Simulation summary

We ran r2SCAN+rVV10 on rhombohedral ordered Ga2Se0.5Te2.5 in R-3m and found that its density is 6.327 g/cm³, its mean distance to the nearest neighbour is 2.739 Å, its lattice constant a is 3.978 Å, its lattice constant c is 57.23 Å and its mean distance from the Ga site to its 6 nearest neighbours is 2.805 Å.
We ran HSE06 on CaMgSeS in Amm2 and found that its density is 3.040 g/cm³, its mean distance to the nearest neighbour is 2.589 Å, its lattice constant a is 5.655 Å, its lattice constant b is 4.173 Å, its lattice constant c is 16.24 Å and its mean distance from S to its 5 nearest neighbours is 2.763 Å.
We ran r²SCAN on Sr4MgSe5 in R-3m and found that its density is 4.463 g/cm³, its mean distance to the nearest neighbour is 3.039 Å, its lattice constant a is 4.325 Å, its lattice constant c is 53.03 Å and its mean distance from the Sr site to its 6 nearest neighbours is 3.107 Å.
When tetragonal AlFeMn2 in P4/mmm is calculated with GGA-PBEsol, the density is 6.921 g/cm³, the mean distance to the nearest neighbour is 2.474 Å, the lattice constant a is 3.884 Å, the lattice constant c is 3.065 Å and the mean distance from the Al site to its 12 nearest neighbours is 2.565 Å.